LiMgLa2Ru2Si4 in C222, ε_biax = +3% in the (001) plane | r2SCAN | longest Mg bond length in the first coordination shell: 2.560 angstrom | out-of-plane strain ε⊥ for the (001) orientation: -2.237 %
Pd3TeSSe4 in P3m1 | r²SCAN+D3(BJ) | unit-cell edge length a: 3.774 angstrom | c: 14.57 angstrom | crystal density: 7.344 g/cm³ | nearest-neighbor distance averaged over all atoms: 2.527 angstrom | shortest Pd–X distance (X in the first shell): 2.475 angstrom | longest Pd bond length in the first coordination shell: 2.622 angstrom
LiVPtHg in F-43m, in the LiVPtZn lattice | HSE12+SOC | calculated Eg (direct): 0.772 eV
Sb4GaP3As2 in Cm | HSE06 | calculated VBM–CBM gap: 0.00 eV
Cd3GeO4 in P1 | r2SCAN | hole effective mass mh* harmonically averaged over directions: 0.599 m₀ | optical transition energy (median): 5.167 eV
TiW2NiSi4 in Pm, uniaxially strained by +2.4% along [010], zero transverse strain | HSE06 | calculated VBM–CBM gap: 0.00 eV
KCaSn2O6 in Cmmm, on the lattice of KCaNb2O6 | GAM | N(E) within ~0.2 eV of EF: 0.712 states/eV per atom
HfZr2Pt4As4 in I-42m | r2SCAN | electron band mass: 0.14 m₀
FePdAs in P4/nmm | HSE12s | magnetization M: 1.10 Bohr magnetons per atom
ZrWTi2Si4 in Pmmm | r2SCAN | crystal density: 6.552 g/cm³ | nearest-neighbor distance averaged over all atoms: 2.586 angstrom | unit-cell edge length a: 3.621 angstrom | cell length b: 4.495 angstrom | c: 7.522 angstrom | avg. NN distance at the W site (12 neighbors): 2.778 angstrom
ScGaNb2O8 in P-1, ε_biax = +1.5% in the (010) plane | PBEsol (remark: doubtful) | electron band mass: 2.94 m₀
IrCo2PtAl4 in R-3m | PBEsol | N(E) within ~0.2 eV of EF: 0.378 states/eV per atom | spin polarization near EF: 48.96 % | largest on-site spin moment: 0.661 μ_B